At the HSE06 hybrid DFT level, Mg_Si in 4H-CSi (4H polytype, charge 0, spin 1, on the quasi-cubic site of Si, about Cs symmetry, nucleus: C with 3 Si at 1.85 to 1.86 Å and 1 Mg at 2.15 Å, with the most spin) shows an isotropic HFCC for ¹³C of 21.2 MHz, a dipolar ¹³C hyperfine coupling constant T (A∥ = a_iso + 2T) of 23.6 MHz, a local spin population from Voronoi analysis of 0.503 electrons, a spin-up minus spin-down s occupation in the atom's PAW sphere of 0.015 electrons and a p-projected spin magnetization within the atom's PAW sphere of 0.270 electrons.
According to PBEsol on HSE06 geometries, the (Vac_C–H_i) defect complex in diamond (C) (charge 0, spin 3/2, about C3v symmetry, nucleus: C with 4 C at 1.49 to 1.55 Å, 1.49 Å from the atom with the most spin, mean of 6 alike) (remark: a state with opposed spins is lower; not HSE06's ground state) has an isotropic HFCC for ¹³C of -5.18 MHz, a dipolar ¹³C hyperfine coupling constant T (A∥ = a_iso + 2T) of 0.82 MHz and a local spin population from Voronoi analysis of 0.011 electrons.